Simulation summary

At the DFT (PBE) level, NbVN2 [P3m1] (-1% biaxial strain in the (0001) plane) shows an out-of-plane strain ε_⊥ for the (0001) orientation of 0.427 %.
According to DFT-LDA, InN3Sc2 [Immm, no. 71] has a theoretical band gap of 1.0 eV.
At the DFT (PBE) level, MgZn4O5 [Cm] (+2% biaxial strain in the (100) plane) shows a hole conductivity effective mass (directional harmonic mean) of 0.561 m0, an energy difference ΔE with respect to the unstrained lattice of 5.433 meV per atom and a ⟨σ_∥⟩ (tension positive) of 3.622 GPa.
According to PET-OMAD-S (machine-learned potential), Bi3Br3Sb4 [C2/m, no. 12] (at 1 GPa) has a cell volume per atom of 30 Å3/atom.
According to DFT-LDA, Eu2HgIn [Fm-3m, no. 225] has a theoretical band gap of 0.0 eV.
Experimentally, LaMnO3 (perovskite, Pnma) at ambient pressure has a band gap of 1.1 eV. According to DFT (PBE), LaMnO3 [Pm-3m, no. 221] (at 12 GPa) has a theoretical band gap of 0.0 eV.
According to PET-OMat-S (machine-learned potential), Ga8ScSr [C2/m, no. 12] has a bulk modulus B_0 of 55 GPa.
According to PET-OMat-S (machine-learned potential), LaN [Fm-3m, no. 225] (cell parameters taken from HoN) has a G_H of 69.62 GPa, a modulus of elasticity (Hill average) of 193.0 GPa, a C11 of 518.3 GPa, a C12 of 165.5 GPa, a C44 of 32.98 GPa and a Poisson's ratio (Voigt–Reuss–Hill average) of 0.386.